Computed values

Q: What does PBE give for Cu3InGa2S3Se3 (P31m) (remark: doubtful: it includes the strain energy of another functional's geometry)?
A: The energy relative to the composition-weighted average of CuInSSe and CuGaSSe in their P3m1 forms is -3.644 meV/atom.